DFT results

* amorphous InGaZnO4 of low density (5.53 g/cm³), O atom (bonded to 2 Ga and 1 Zn at 1.83 to 2.00 Å), defect-free, quenched sample 8: r2SCAN (remark: such values missed their lab check; a learned potential made the glass) ¹⁷O quadrupole coupling constant (C_Q) 5.34 MHz, quadrupolar asymmetry parameter ηQ 0.38
* amorphous In-Ga-Zn oxide (In:Ga:Zn = 2:2:1), O atom (bonded to 2 In and 2 Ga at 1.89 to 2.57 Å), defect-free, quenched sample 2: LAK on r²SCAN geometries (remark: such values missed their lab check; a learned potential made the glass) ¹⁷O quadrupole coupling constant (C_Q) -2.86 MHz
* amorphous oxide with a metal composition of In:Ga:Zn = 1:3:2, O atom (neighbours Ga at 1.86 Å (which has 4 O), Ga at 1.99 Å (4 O), Zn at 2.00 Å (4 O), In at 2.38 Å (5 O); 2.38 Å from the defect) at an O vacancy holding one H (charge +1; as H on metal; the missing O was bonded to 2 In and 1 Ga; nearest metals Ga at 1.8 Å, In at 2.1 Å, In at 2.2 Å, Ga at 3.1 Å and Ga at 3.2 Å): r2SCAN (remark: such values missed their lab check; a learned potential made the glass) ¹⁷O quadrupole coupling constant (C_Q) -2.95 MHz, quadrupolar asymmetry parameter ηQ 0.54
* amorphous ternary oxide containing indium and zinc in a mole ratio of 1 to 3, O atom (bonded to 2 In and 2 Zn; 3.53 Å from the defect) at an O vacancy (charge 0; the missing O was bonded to 1 In and 3 Zn; nearest metals In at 1.7 Å, Zn at 1.8 Å, Zn at 1.9 Å, Zn at 2.3 Å and Zn at 3.4 Å): HSE06 on r²SCAN geometries (remark: such values missed their lab check; a learned potential made the glass) ¹⁷O quadrupole coupling constant (C_Q) 2.90 MHz